Calculated properties

Q: What does r²SCAN+rVV10 give for spinel In₂CdSe₄?
A: The volume per atom is 26.4 Å3/atom.